First-principles data

When SrCaO2 in R-3m (+2.4% uniaxial strain along [0001]) is calculated with PBE, the harmonic average of the effective mass of holes over crystal directions is 0.877 m0, the E_strained − E_unstrained is 4.533 meV/atom and the uniaxial normal stress (compression negative) is 3.882 GPa. When Sc2In2AlN5 in C2/m (+0.75% uniaxial strain along [010]) is calculated with PBEsol, the harmonic average of the effective mass of holes over crystal directions is 0.710 m0, the E_strained − E_unstrained is 0.592 meV/atom and the uniaxial normal stress (compression negative) is 2.420 GPa. We ran rSCAN on Ga4PAs3 in No. 8 and found that its harmonic average of the effective mass of holes over crystal directions is 0.144 m0. We ran PBEsol on perovskite NaZnF3 ((001) biaxial strain, ε = +1.5%) (remark: doubtful) and found that its harmonic average of the effective mass of holes over crystal directions is 1.567 m0.